First-principles data

Calculations on VCsP2S7 (C2) with DFT (r2SCAN) yield an average phonon frequency of the Cs atoms of 45 cm-1, an average phonon frequency of the V atoms of 204 cm-1, an average phonon frequency of the P atoms of 397 cm-1 and an average phonon frequency of the S atoms of 243 cm-1.
With DFT (r2SCAN), we obtain for Lu2BaO4 (Pnma) an average phonon frequency of the Ba atoms of 119 cm-1, an average phonon frequency of the Lu atoms of 135 cm-1 and an average phonon frequency of the O atoms of 377 cm-1.
Calculations on Li6GeBr8 (Fm-3m) with DFT (r2SCAN) yield an average phonon frequency of the Li atoms of 192 cm-1, an average phonon frequency of the Ge atoms of 116 cm-1 and an average phonon frequency of the Br atoms of 88 cm-1.
With DFT (r2SCAN), we obtain for Ti4GaC2 (Cmcm) an average phonon frequency of the Ti atoms of 267 cm-1, an average phonon frequency of the Ga atoms of 181 cm-1 and an average phonon frequency of the C atoms of 552 cm-1.
Calculations on claudetite II (arsenic trioxide) (P21/c) with r2SCAN+rVV10 yield an average phonon frequency of the As atoms of 229 cm-1 and an average phonon frequency of the O atoms of 438 cm-1.
Calculations on nickel metaphosphate (C2/c) with r2SCAN+U yield an average phonon frequency of the Ni atoms of 219 cm-1, an average phonon frequency of the P atoms of 645 cm-1 and an average phonon frequency of the O atoms of 540 cm-1.
Calculations on Ag2TeS3 (Cc) with DFT (r2SCAN) yield an average phonon frequency of the Ag atoms of 63 cm-1, an average phonon frequency of the Te atoms of 125 cm-1 and an average phonon frequency of the S atoms of 218 cm-1.
Calculations on ZnGe(PO4)2 (C2/m) with DFT (r2SCAN) yield an average phonon frequency of the Zn atoms of 149 cm-1, an average phonon frequency of the Ge atoms of 279 cm-1, an average phonon frequency of the P atoms of 654 cm-1 and an average phonon frequency of the O atoms of 544 cm-1.
With r2SCAN+rVV10, we obtain for Sr2GaSiP (P21/m) an average phonon frequency of the Sr atoms of 108 cm-1, an average phonon frequency of the Ga atoms of 152 cm-1, an average phonon frequency of the Si atoms of 217 cm-1 and an average phonon frequency of the P atoms of 252 cm-1.
With DFT (r2SCAN), we obtain for LiNaSe (Pnma) an average phonon frequency of the Na atoms of 153 cm-1, an average phonon frequency of the Li atoms of 318 cm-1 and an average phonon frequency of the Se atoms of 116 cm-1.
With DFT (r2SCAN), we obtain for Zn2MoO7Te (P21) an average phonon frequency of the Zn atoms of 173 cm-1, an average phonon frequency of the Mo atoms of 292 cm-1, an average phonon frequency of the Te atoms of 181 cm-1 and an average phonon frequency of the O atoms of 431 cm-1.
With DFT (r2SCAN), we obtain for NiMg2La (Cmcm) an average phonon frequency of the La atoms of 82 cm-1, an average phonon frequency of the Mg atoms of 214 cm-1 and an average phonon frequency of the Ni atoms of 108 cm-1.
With DFT (r2SCAN), we obtain for gadolinium oxide (R-3c) an average phonon frequency of the Gd atoms of 139 cm-1 and an average phonon frequency of the O atoms of 370 cm-1.
With DFT (r2SCAN), we obtain for Pb2Hg4O19N6 (Fd-3m) an average phonon frequency of the Pb atoms of 56 cm-1, an average phonon frequency of the Hg atoms of 84 cm-1, an average phonon frequency of the N atoms of 916 cm-1 and an average phonon frequency of the O atoms of 455 cm-1.
Calculations on BiCa3O6 (R-3) with DFT (r2SCAN) yield an average phonon frequency of the Ca atoms of 206 cm-1, an average phonon frequency of the Bi atoms of 120 cm-1 and an average phonon frequency of the O atoms of 349 cm-1.
With DFT (r2SCAN), we obtain for HfPN3 (C2/c) an average phonon frequency of the Hf atoms of 146 cm-1, an average phonon frequency of the P atoms of 562 cm-1 and an average phonon frequency of the N atoms of 615 cm-1.
With DFT (r2SCAN), we obtain for AuGeSiP3 (Cm) an average phonon frequency ⟨ω⟩ of 250 cm-1, a θ_D (from mean phonon frequency) of 480 K, a width of the widest forbidden frequency range between phonon bands of 37 cm-1, a ZPVE of 46.6 meV atom⁻¹ and a mass-specific isochoric heat capacity at 298 K of 0.331 J/(g K).
Calculations on arsenic triselenide (P-1) with r2SCAN+rVV10 yield an average phonon frequency of the As atoms of 165 cm-1 and an average phonon frequency of the Se atoms of 132 cm-1.
Calculations on Cr2Ca3O7 (Cmc21) with r2SCAN+U yield an average phonon frequency of the Ca atoms of 208 cm-1, an average phonon frequency of the Cr atoms of 325 cm-1 and an average phonon frequency of the O atoms of 416 cm-1.
With DFT (r2SCAN), we obtain for CrCuBaSe3 (P21/m) an average phonon frequency of the Ba atoms of 85 cm-1, an average phonon frequency of the Cu atoms of 118 cm-1, an average phonon frequency of the Cr atoms of 202 cm-1 and an average phonon frequency of the Se atoms of 143 cm-1.
With DFT (r2SCAN), we obtain for AlTaTi (P63/mmc) an average phonon frequency of the Ti atoms of 239 cm-1, an average phonon frequency of the Ta atoms of 131 cm-1 and an average phonon frequency of the Al atoms of 303 cm-1.
With DFT (r2SCAN), we obtain for fcc niobium dihydride an average phonon frequency of the Nb atoms of 165 cm-1 and an average phonon frequency of the H atoms of 1232 cm-1.
With r2SCAN+rVV10, we obtain for zirconium pentatelluride (Cmcm) an average phonon frequency ⟨ω⟩ of 111 cm-1, a θ_D (from mean phonon frequency) of 214 K, a width of the widest forbidden frequency range between phonon bands of 0 cm-1, a ZPVE of 20.7 meV atom⁻¹ and a mass-specific isochoric heat capacity at 298 K of 0.199 J/(g K).
With r2SCAN+rVV10, we obtain for rock-salt barium polonide an average phonon frequency of the Ba atoms of 79 cm-1 and an average phonon frequency of the Po atoms of 61 cm-1.